formula, system, theory, substitution energy E_sub [eV]
B11 ZrAg, "Pd substitutional on Ag, on 1 of 16 sublattice sites", PET-OMAD-S (machine-learned potential), -1.0